First-principles data

We ran DFT (r2SCAN) on B substituting for C in 2H-SiC (P63mc) (1 in 18) and found that its substitution energy is 2.57 eV.
We ran DFT (PBE) on Cl substituting for C (next to 6 Ti) in Ti3NbAl2C2 (P3m1) (1 in 8) and found that its substitution energy is 1.62 eV.
When an indium-on-tin substitution (InSn) (next to 4 S and 2 Te) in ordered SnS₁.₅Te₀.₅ (Ima2, No. 46) (1 in every 8 substituted) is calculated with revTPSS (remark: doubtful: it includes the strain energy of another functional's geometry), the substitution energy is -0.03 eV.
We ran PET-OMAD-S (machine-learned potential) on N substituting for C in Si7C (P-1) (1 in 4) and found that its substitution energy is -1.07 eV.